Crystal	Symmetry	Functional	Result
InRhIrO6	P-31c	r²SCAN	states at Fermi level with spin-orbit coupling 0.25 per eV per atom
RuPdPt2	R-3m	r²SCAN	states at Fermi level with spin-orbit coupling 1.29 per eV per atom
CoRh2Ir9	P4/mmm	r²SCAN	states at Fermi level with spin-orbit coupling 0.96 per eV per atom; cohesive energy with spin-orbit coupling 6.06 eV/atom
Sr3La2PuTe6	C2/m	r²SCAN+rVV10	states at Fermi level with spin-orbit coupling 0.52 per eV per atom